First-principles data

orthorhombic Ti2Ag2P2S11(101) slab (Pnma), outermost layer 2 S, subsurface AgS3, from the bulk band edges by r²SCAN+rVV10 => ionization potential 5.75 eV
triclinic VO12S3(01-1) slab (P-1), outermost layer O, subsurface 2 O, S, O, VO, O, O, O and S, from the bulk band edges by r²SCAN+rVV10 => ionization potential 9.16 eV
tetragonal ULi4O5(110) slab (I4/m), outermost layer Li, subsurface O, from the bulk band edges by r²SCAN => ionization potential 5.77 eV
tetragonal GeTe2(100) slab (I-42d), outermost layer a half layer of Te, subsurface Ge, from the bulk band edges by HSE => ionization potential 4.91 eV
tetragonal BaS3(100) slab (P-421m), outermost layer S, subsurface BaS, from the bulk band edges by r²SCAN+rVV10 => ionization potential 5.51 eV
triclinic VMgF6(011) slab (P-1), outermost layer F, subsurface 2 F, from the bulk band edges by r²SCAN+U => ionization potential 8.17 eV
MnSc2Se4 (Fd-3m), (100) surface, ending in half a plane of Mn over Sc2Se4, from the bulk band edges by HSE => ionization potential 6.05 eV
Zn2MnTe3 (Cc), (010) surface, ending in ZnMnTe2 over ZnMnTe2, from the bulk band edges by r²SCAN+rVV10 => ionization potential 5.57 eV
Be2GeSiAs4 (I-4), (110) surface, ending in BeGeAs2 over As, from the bulk band edges by r²SCAN => ionization potential 5.25 eV
rhodonite (MnSiO3), (1-11) facet, outermost layer O (out of MnO2), subsurface Mn (out of MnSiO2), O (out of MnO), Mn (out of MnO), SiO2 (out of MnSiO2), O, MnO (out of MnO2) and MnSiO, from the bulk band edges by r²SCAN+U => ionization potential 5.78 eV
hexagonal InCa3Na3P4(10-10) slab (P63mc), outermost layer Ca, subsurface 2 Na, from the bulk band edges by r²SCAN => ionization potential 2.57 eV
half-Heusler SnPdHf(111) slab (F-43m), outermost layer Hf, subsurface Pd, from the bulk band edges by HSE => ionization potential 3.82 eV
orthorhombic SrCaC2O6(100) slab (Pmc21), outermost layer O, subsurface SrCO, from the bulk band edges by r²SCAN => ionization potential 7.16 eV
trigonal CrSrTeO6(0001) slab (P312), outermost layer a half layer of Sr, subsurface 3 O, from the bulk band edges by r²SCAN => ionization potential 3.68 eV
trigonal PdZnSrF6(10-11) slab (P312), outermost layer F, subsurface F and Zn, from the bulk band edges by r²SCAN => ionization potential 7.01 eV
rock-salt YN (Fm-3m), (210) surface, ending in YN over YN, from the bulk band edges by HSE => ionization potential 3.69 eV
SrCa(O2)2 (C2), (100) surface, ending in half a plane of O over O, from the bulk band edges by r²SCAN => ionization potential 5.87 eV
cubic AlPtTa(110) slab (F-43m), outermost layer AlPtTa, subsurface AlPtTa, from the bulk band edges by r²SCAN => ionization potential 4.93 eV
orthorhombic LaSi3N5(001) slab (P212121), outermost layer N, subsurface LaSiN, from the bulk band edges by HSE => ionization potential 5.74 eV
monoclinic Zn3BO7P(010) slab (Cm), outermost layer a half layer of Zn, subsurface BO2, from the bulk band edges by HSE => ionization potential 7.58 eV
cubic Ge3N4(100) slab (I-43d), outermost layer a half layer of N, subsurface Ge, from the bulk band edges by HSE => ionization potential 6.74 eV
BaPtF6 (R-3m), (10-10) surface, ending in F over 2 F and BaPt, from the bulk band edges by r²SCAN => ionization potential 8.13 eV
cubic perovskite HgCsF3(110) slab, outermost layer a half layer of F, subsurface CsHgF, from the bulk band edges by r²SCAN => ionization potential 6.85 eV
antiperovskite SnCa3O(110) slab (Pm-3m), outermost layer a half layer of Ca, subsurface CaSnO, from the bulk band edges by r²SCAN (remark: The ionisation energy lies outside the usual range, so it may be wrong) => ionization potential 1.75 eV
Ba2InSn (P21/m), (100) surface, ending in Sn over Ba, from the bulk band edges by HSE => ionization potential 3.07 eV
MnC2O4·2H2O (C2/c), (100) surface, ending in H over O, from the bulk band edges by HSE => ionization potential 5.84 eV
Ag2Al2Te3Se (C2), (110) surface, ending in Te over Al, Te and Al, from the bulk band edges by r²SCAN+rVV10 => ionization potential 5.59 eV
Zn2GeSiP4 (I-4), (001) surface, ending in half a plane of P over ZnSi, from the bulk band edges by HSE => ionization potential 6.11 eV
triclinic AgSb2F12(001) slab (P-1), outermost layer F, subsurface F and SbF, from the bulk band edges by r²SCAN+rVV10 (remark: The electron affinity lies outside the usual range, so it may be wrong) => ionization potential 10.31 eV
cubic Li2O(110) slab (Fm-3m), outermost layer a half layer of Li2O, subsurface Li2O, from the bulk band edges by HSE => ionization potential 5.70 eV
tetragonal AgBSe2(110) slab (I-42d), outermost layer Se, subsurface AgB, from the bulk band edges by r²SCAN => ionization potential 5.39 eV
monoclinic ZnMg5O6(10-1) slab (C2/m), outermost layer ZnMg5O6, subsurface ZnMg5O6, from the bulk band edges by r²SCAN => ionization potential 5.16 eV